Calculated properties

Within r²SCAN, a (11-20)-oriented B2NP surface (P3m1) (7.2 Å thick) is found to have an ionization potential of 5.00 eV.